Crystal  Space group  Case  Functional  Remark  Result
RhNi4Cu4  I4/mmm, No. 139  (001) surface plane, 5.3 Å film  WC  -  electronic density of states near the Fermi level (within about 0.2 eV) 1.320 states/eV per atom; degree of spin polarisation around E_F -61.30 %; largest on-site spin moment 0.810 Bohr magnetons
ordered Cd0.5Hg0.5Te  P3m1, No. 156  (11-20) surface plane, 11.5 Å film  PET-OMat-S (machine-learned potential)  -  surface energy σ 0.11 J m-2
Ba3Au2Ge4  -  (001) thin film, about 9 Å thick (on the ordered crystal's own axes), with Sr for the outermost Ba  r2SCAN  -  workfunction 3.64 eV
GaAl5As5Sb  Pm, No. 6  neutral V_Al defect (site 5 of 5), 48-atom cell  BEEF-vdW  -  calculated widest band gap in the vicinity of the Fermi level 0.749 eV; calculated energy gap between occupied and unoccupied states 0.000 eV
Mg7In  Fm-3m  Ga substituting for In, 1 in 8  r2SCAN  -  a-axis lattice constant 8.953 angstrom; mean distance between the dopant and its 12 nearest neighbours 3.119 angstrom; relative change in volume per atom -0.581 %
Ti2Pd3Te8Se2  P3m1  Nb substituting for Ti (next to 3 Se and 3 Te), 1 in 6  LDA  doubtful: it includes the strain energy of another functional's geometry  substitution energy 1.24 eV
La3Ag4Sn2Ge2  C2/m, No. 12  (110) surface plane, 19.4 Å film  r²SCAN+SOC  -  workfunction 3.48 eV
ordered GaP0.25As0.5Sb0.25  P-42m, No. 111  neutral O_i defect, 32-atom cell, from the pure elements  BLYP  doubtful: it includes the strain energy of another functional's geometry  formation energy -1.10 eV
Ta5WMo6  Immm, No. 71  -  PBEsol  -  electronic density of states near the Fermi level (within about 0.4 eV) 0.598 states/eV per atom
Hf2Ti2N  Cmmm, No. 65  -  optB86b-vdW  doubtful: it includes the strain energy of another functional's geometry  Ti4N–Hf4N mixing energy (Cmmm endmembers as reference) 13.47 meV per atom
SrIrZnO5  C2/c, No. 15  neutral V_Zn defect, 32-atom cell  HSEsol  -  total spin magnetic moment of the cell 10 Bohr magnetons; largest on-site spin moment 1.011 Bohr magnetons
CaLaO4  Cm, No. 8  (010) surface plane, 4.0 Å film  PBEsol  -  workfunction 4.55 eV